Computed values

N12 predicts that Sn4Ge4SeSTe6 (P-1) (remark: doubtful: the cell and its end members may not have kept one structure) has a ΔH_mix relative to Sn2Ge2SeTe3 (C2/m) and Sn2Ge2STe3 (C2/m) of 0.205 meV per atom.